Computed values

Formula & Case & Theory & Average length of the Co–O bonds [Å] & Smallest intermolecular O–H separation [Å] & Smallest intermolecular F–H separation [Å] & Smallest intermolecular C–H separation [Å] \\
\hline
solid Co(acac)(tfac)2 & molecular crystal, P212121, Z = 4 (primitive cell) & rev-vdW-DF2 & 1.889 & 2.28 & 2.48 & 2.84 \\